According to r2SCAN meta-GGA, Zr19TiSnSb12N3 in P312, no. 149 has a ΔHf of -0.9 eV per atom. According to HSE06 hybrid DFT, Zn4O(BO3)2 in F4132 has a calculated E_gap of 3.6 eV. According to DFT (PBEsol), Hf2Nb3BeGeSi2 in Pnma, no. 62 has a ρ of 8.97 g/cm³, a formation energy ΔEcp relative to the most competing phases of 9 meV per atom and an electronic DOS g(EF) of 0.30 per eV per atom. According to r2SCAN meta-GGA, Al2CS in Pmc2_1, no. 26 has a calculated E_gap of 2.6 eV. At the r2SCAN meta-GGA level, SnTc2Br6 in P3, no. 143 shows a magnetic moment of 0.0 μB/atom. According to HSE06, as a correction to r2SCAN+rVV10, the ordered Mg0.8Cd0.2S(101) surface in C2/m, no. 12 (against: water) has an ionisation energy calculated with HSE06 of 5.71 eV and a depth of the HSE06 conduction band minimum below the vacuum level of 2.69 eV. According to r2SCAN meta-GGA, CuGa in Pnma, no. 62 has a shear modulus μ of 38 GPa and a Young's modulus of 101 GPa. At the r2SCAN meta-GGA level, (NH4)2C2O4·H2O in P21212 shows a bulk modulus of 29 GPa.